DFT results

SiO2 on Si(001), Si dangling bond (backed by three Si, a model of the Pb1 centre) with added NH2 near the interface, 0.7 Å into the Si from interface 2
functional: HISS
remark: one site in one model; the site was built around H, so may be tight; a lower structure may be missing; not checked against measurements
binding energy (positive if bound) relative to a free NH2 radical (charge 0 before and after): 3.78 eV
binding energy (positive if bound) relative to a free NH2 radical (Fermi level at the VBM of Si): 3.78 eV
binding energy (positive if bound) relative to a free NH2 radical (Fermi level at mid-gap of Si): 3.78 eV
binding energy (positive if bound) relative to a free NH2 radical (Fermi level at the CBM of Si): 3.66 eV